trimagnesium diarsenide (Fdd2); r2SCAN+rVV10; formation energy per atom -0.72 eV atom⁻¹; vs experiment: Mg3As2 (phase not stated): formation enthalpy = -88.8 kcal/mol (298 K)
Sn4PbZnNa2 (P1); DFT-r2SCAN; formation energy per atom -0.14 eV atom⁻¹
LaYTi2O5S2 (I4mm); r2SCANh; formation energy per atom -3.23 eV atom⁻¹
Ti4Sc3Ge2N10 (P-3m1); DFT-r2SCAN; formation energy per atom -1.53 eV atom⁻¹
VFeF4 (Cmmm); r2SCAN+U; formation energy per atom -2.76 eV atom⁻¹
NiPtRh2O6 (R3); r2SCAN+U; formation energy per atom -0.94 eV atom⁻¹
SnCoLa (P4/nmm); DFT-r2SCAN; formation energy per atom -0.52 eV atom⁻¹
GaZnCu2Si2P3S3 (P2); r2SCAN+rVV10; formation energy per atom -0.53 eV atom⁻¹